First-principles data

initially unpassivated 4H-SiC(11-20) with 7.5 nm⁻² adsorbed O, removal of one surface atom as SiO(g), surface unit cell of 1.07 nm² by r2SCAN+rVV10 (remark: not checked against measurements; a rebuilt layer, which a real surface needn't reach; an upper bound) → lowest-energy removal cost among the sites examined, any ligands taken off the surface 5.62 eV
Ge(100)-(2×1) with each dimer capped by two Cl, one per atom, plus 0.8 adsorbed O per nm², removal of one surface atom as GeCl(g), surface unit cell of 1.28 nm² by rev-vdW-DF2//r2SCAN+rVV10 (remark: not checked against measurements; a rebuilt layer, which a real surface needn't reach; an upper bound) → lowest-energy removal cost among the sites examined, any ligands taken off the surface 3.79 eV